First-principles data

NaMoSO (11-20) surface [R3m, #160], 6.1 Å thin film; r2SCAN+rVV10; ionization energy: 3.10 eV